Simulation summary

Within LAK, D022 VNi<sub>3</sub> is found to have a density of states within about 0.2 eV of the Fermi energy of 0.590 states/eV per atom and a mean Fermi velocity ⟨v<sub>F</sub>⟩ of 2.973 10⁵ m/s.

Ca2Rh3Zn in R-3m was studied in HSE, where its volume equals 17.7 Å3/atom.

Ca₆SeSTe₄ in C2/m was studied in GGA-PBEsol (remark: without LO-TO splitting), where its maximum zone-center phonon frequency (no LO-TO splitting) equals 243 1/cm.

Within GGA-PBEsol, GaSbO<sub>3</sub> in R3m, rhombohedral is found to have a total (electronic + ionic) dielectric constant of 16.5.

Within GGA-PBEsol, Mg2Cu2AsP in Imma is found to have a compression modulus of 91 GPa.

SrZnCuGe<sub>2</sub> in I-4m2, tetragonal was studied in HSE, where its density of states within about 0.2 eV of the Fermi energy equals 0.179 states/eV per atom, its Hill shear modulus equals 49.67 GPa, its Hill-averaged Young's modulus equals 119.8 GPa, its C11 equals 136.6 GPa, its C12 equals 24.58 GPa and its C13 equals 39.59 GPa.

Within r²SCAN, LaYO<sub>3</sub> in P-6m2, hexagonal is found to have a total (electronic + ionic) dielectric constant of 13.9. When LaYO3 (Pnma) is measured, the static permittivity is 29 (film, La2O3 and Y2O3 combined 1:1).

laitakarite (Bi<sub>4</sub>Se<sub>3</sub>) (+2% (0001) biaxial strain) was studied in HSE06+D3(BJ), where its theoretical band gap equals 0.00 eV.

h-BN in P63/mmc (+1% uniaxial strain along [11-20]) was studied in HSE06+BSE, where its exciton binding energy (lowest direct state) equals 0.785 eV, its lowest bright exciton energy equals 5.171 eV and its refractive index at λ = 589 nm from the Bethe–Salpeter equation equals 2.191. Measurements on unstrained BN (hexagonal, P63/mmc) find an exciton binding energy of 150 meV (approximate) and a refractive index of 1.8.

Sc<sub>2</sub>TiSe<sub>4</sub> in Cmmm, orthorhombic was studied in PET-OMat-S (machine-learned potential), where its lowest optical phonon frequency at Γ (imaginary shown as negative) equals 75.06 1/cm.

Within SevenNet-l3i5 (machine-learned potential), TiNi<sub>4</sub> in I4/m, tetragonal is found to have a volume of 11.5 Å3/atom.

Within r²SCAN, InGa2Al3As4Sb2 in Cm (+1.5% uniaxial strain along [100]) (remark: without LO-TO splitting) is found to have a maximum zone-center phonon frequency (no LO-TO splitting) of 354 1/cm.

Ru<sub>2</sub>Ga<sub>3</sub> in I4/mmm, tetragonal was studied in GGA-PBEsol, where its lowest optical phonon frequency at Γ (imaginary shown as negative) equals 110.5 1/cm.

Within TASK, ordered Ca<sub>2</sub>SnTe<sub>1.5</sub>Se<sub>1.5</sub> in C2/m, monoclinic is found to have a theoretical band gap of 2.27 eV.

HfSi<sub>3</sub>C<sub>4</sub> in P-4m2, tetragonal was studied in SevenNet-0 (machine-learned potential) (remark: doubtful: the cell is unstable against strain in DFT), where its Hill shear modulus equals 72.81 GPa, its Hill-averaged Young's modulus equals 195.1 GPa, its C11 equals 360.0 GPa, its C12 equals 72.38 GPa, its C13 equals 167.6 GPa and its C33 equals 293.8 GPa.

CoAlSi in P2<sub>1</sub>/m, monoclinic was studied in HSE (remark: without LO-TO splitting), where its maximum zone-center phonon frequency (no LO-TO splitting) equals 463 1/cm.